Q: What does r2SCAN give for Sc2GaAlO6 (P-6m2) (-1.5% strain applied along the [1-100] axis)?
A: The mean ε_trans is 0.496 %.

Task: estimate the PBE result for Pb2ZrTiO6 (I4mm) (+1% strain applied along the [001] axis).
Answer: mean ε_trans -0.225 %

Q: What does PBEsol give for GeSiO4 (P-42_1m) (+1% strain applied along the [001] axis)?
A: The mean ε_trans is -0.327 %.

Q: What does r2SCAN give for stannite Cu2CdSnSe4 (I-42m) (+2% strain applied along the [110] axis)?
A: The mean ε_trans is -0.667 %.

Q: What does PBEsol give for TiMo2Ni9 (R3m) (+0.5% strain applied along the [0001] axis)?
A: The mean ε_trans is -0.121 %.

Q: What does r2SCAN give for Ba3Sn2 (P4_32_12) (-1.5% strain applied along the [001] axis)?
A: The mean ε_trans is 0.424 %.

Q: What does PBEsol give for ZrN (P6_3/mmc) (+1% strain applied along the [0001] axis)?
A: The mean ε_trans is -0.198 %.

Q: What does PBE+D3(BJ) give for rhombohedral WS2 (-1% strain applied along the [0001] axis)?
A: The mean ε_trans is 0.052 %.

Q: What does PBEsol give for TaIrAl2 (I-4m2) (-1.2% strain applied along the [110] axis)?
A: The mean ε_trans is 0.324 %.

Q: What does PBE give for Ti4VCN4 (R3m) (-1% uniaxial strain along [0001])?
A: The mean ε_trans is 0.252 %.

Task: estimate the PBE+D3(BJ) result for CdGeS2 (I4/mcm) (+1.5% strain applied along the [001] axis).
Answer: mean ε_trans -0.400 %

Task: estimate the PBEsol result for In2BAs3 (P3m1) (-1% strain applied along the [0001] axis).
Answer: mean ε_trans 0.309 %

Q: What does PBE+D3(BJ) give for Al2Te3 (P-3m1) (-1.2% strain applied along the [11-20] axis)?
A: The mean ε_trans is 0.387 %.

Task: estimate the PBEsol result for Ti3Nb3Al2C4 (P3m1) (+2% uniaxial strain along [11-20]).
Answer: mean ε_trans -0.475 %

Task: estimate the PBEsol result for CdSnP2 (R3m) (+1.5% strain applied along the [0001] axis).
Answer: mean ε_trans -0.336 %

Task: estimate the PBE result for SnCSi6 (P-42m) (+0.75% strain applied along the [001] axis).
Answer: mean ε_trans -0.207 %